Simulation summary

Formula	Case	Functional	Remark	Segregation energy from a substitutional site in bulk Ru (negative if bound) (most stable site) [eV]
In in hcp Ru at the symmetric tilt grain boundary with boundary plane (10$\bar{1}$3) and rotation axis [1$\bar{2}$10]	area per solute atom of 0.67 nm²	DFT (PBEsol)	the same calculation in r2SCAN missed its lab check	-0.92